According to PBEsol+DMFT, calcium palladium arsenide (CaPd6As4) (P-6m2) has a largest lasting moment of a d shell in the paramagnet of 0.024 μB and a largest instantaneous moment of a d shell of 0.779 μB.
According to PBEsol+DMFT, SrCaLaFe3O9 (P3m1) has a largest lasting moment of a d shell in the paramagnet of 3.966 μB and a largest instantaneous moment of a d shell of 4.095 μB.